Simulation summary

formula & symmetry & system & theory & remark & surface energy [J/m2] \\
\hline
Hf₁₅OsO₃₂(3̄11) & P1 & - & r2SCAN & - & 1.25 \\
Co₂Ni₃Be₄Si₂(123) & Immm & - & r2SCAN & - & 2.22 \\
Ac₃Cu₄Si₄(015) & Immm & - & r2SCAN & - & 1.09 \\
Lu₁₂Zr₁₁PO₄₁N(011̄) & P1 & - & r2SCAN & - & 1.15 \\
ReTe₃(100) & Im3̄ & - & r²SCAN+rVV10 & - & 0.40 \\
ordered Sn₀.₂₅Ge₀.₇₅O₂(110) & P4̄2₁m & - & r2SCAN & - & 1.12 \\
double perovskite barium magnesium tungstate(110) & Fm3̄m & - & r2SCAN & - & 1.16 \\
ScRu2Ga & Fm-3m & (110) surface & r2SCAN & - & 1.80 \\
HfGe₈Si₃Se₂₄(1̄11) & P1 & - & r²SCAN+rVV10 & - & 0.54 \\
BeSnAs₂(110) & Pna2₁ & - & r2SCAN & may be polar & 0.75 \\
AlSF & P42/mmc & (102) surface & PBEsol & - & 0.80 \\
Li₃Ir₃In₂(100) & P4̄m2 & - & r²SCAN+rVV10 & - & 1.60 \\